First-principles data

Formula & Space group & Method & Rms displacement along one axis at 298 K (Cr) [Å] & Rms displacement along one axis at 298 K (Si) [Å] \\
\hline
tetragonal Cr$_{5}$Si$_{3}$ & I4/mcm & r2SCAN & 0.061 & 0.063 \\